First-principles data

We ran DD-r2SCAN on the B_Si defect in quartz (silica) (P3221) (net magnetization 1 μB (q = 0), 0 μB (q = -1)) (remark: one vibration describes it poorly; the carrier changes its orbital on the way; from an extrapolated curve; such barriers missed their lab check, and real ones can be far lower) and found that its Eb,p (classical, CC diagram, q = -1 before capture) is 1.22 eV.
When a surface Al atom (bonded to F and 3 O, and to Cl of the adsorbate; 3.5 Å below the adsorbate-free surface's top heavy atom) beside intact adsorbed TaCl5 on a-Al2O3 with F coverage of 7.2 nm⁻² (θ = 0.90 nm⁻²) is calculated with r2SCAN on r2SCAN+rVV10 geometries (remark: one small patch, and a learned potential made the glass; the surface is metastable, as it has a lower form; a bond of the surface opens), the ground-state QTAIM charge of Al is 2.50 e and the atoms-in-molecules (AIM) charge on Al with the core vacancy present and its charge counted is 2.89 e.
When Cl-doped amorphous In-Zn-O (one Cl_O, In:Zn = 1:1) (averaged over sites, EF = CBM, ½Cl2 and ½O2 references) is calculated with HSE06 (remark: a learned potential made the glass; not checked against measurements; the sites that gave a value needn't be typical; some sites trap no further electrons; some of its traps are shallow in r2SCAN, and may ionise in a larger cell), the formation energy of the defect in the -1 charge state is 3.31 eV.
We ran r2SCAN+rVV10 on one Kr atom in AlN glass (bottleneck in one glass cell, ring composition 6 Al + 6 N, center-to-nearest-atom distance 1.61 Å in the unperturbed host, shortest contact r(Kr···Al) = 2.47 Å) (remark: a learned potential made the glass; bonds of the glass change; a lower path may be missing) and found that its hop length d over the migration barrier is 2.5 Å, its maximum net displacement of a glass atom in the jump over the barrier is 1.6 Å, its saddle-point energy of that single hop relative to its higher-energy endpoint (lower-precision settings) is 1.78 eV and its Em of that single hop from its lower-energy site (coarser settings) is 2.74 eV.
We ran r2SCAN+rVV10 on one N2 molecule in amorphous SiCN:H with a hydrogen content of 21 at.% (simulation cell Si46N32C26H28) (most stable location in one simulation box, center-to-nearest-atom distance in undisturbed glass: 2.57 Å, shortest contact: N···H 2.60 Å) (remark: not checked against measurements; the glass is a bond-switching model; for the intact gas, which may also react with the glass) and found that its incorporation energy E_inc (free-gas reference, negative means bound) is -0.29 eV and its ZPE correction to E_sol is 0.02 eV.
We ran rev-vdW-DF2 on the reaction CH3* → CH2* + H* on Si-terminated IrSi(011) (axes b < a < c) (remark: not checked against measurements) and found that its energy change of the surface reaction, each species adsorbed on its own is 0.60 eV.
When oxygen interstitial (O_i) in amorphous In-Ga oxide with In:Ga = 1:5 (at a site where it rests at charge 0 as a peroxide ion, with O bonded to Ga at 1.88 Å, In at 2.13 Å, and O bonded to Ga at 1.96 Å, Ga at 1.98 Å, Fermi level at the conduction band minimum, against ½O2) is calculated with HSE06 (remark: a learned potential made the glass; not checked against measurements, and a related check on crystals missed; a single hole may be bound too weakly; one site in one model), the formation energy of the defect in the -1 charge state is -0.19 eV.
We ran LDA on cerium-doped ZrO2, antipolar orthorhombic phase (Pbca), dopant concentration 6.25% of cation sites (σ = 0, single SQS configuration, Zr30Ce2O64) and found that its smallest pseudocubic lattice constant is 5.017 Å, its intermediate-length cell edge in the pseudocubic setting is 5.057 Å and its longest edge of the pseudocubic cell is 5.226 Å.